Computed values

At the r²SCAN-D4/SMD//B3LYP-D4 with no outer waters level, the aqueous equilibrium [Bi(SO4)(H2O)6]⁺ + SO4²⁻ ⇌ [Bi(SO4)2(H2O)6]⁻ (ligand, in any protonation state: sulfate) (remark: the same calculation in ωB97M-V/SMD missed its lab check; the method's mean absolute error on like measurements is 10.1 log units) shows a log10 K_assoc at T = 25 °C of 11.3.
According to HSE06+D3(BJ)//r²SCAN+rVV10, a 6-atom Re nanocluster on the (101) face of α-cristobalite SiO₂ carrying 2.4 Me3SiO groups/nm² and 2.4 OH groups/nm² (most favorable adsorption geometry found, cluster unreacted with the surface) (remark: the same calculation in r2SCAN+rVV10 missed its lab check; an atom lies within the surface; may include a change of the surface itself; includes the cost of raising sunken adatoms to the surface; rests on an intact structure that is metastable against reacting with the surface) has an average adatom–adatom binding energy per atom of the cluster, isolated-adatom reference (positive = attractive) of 3.33 eV.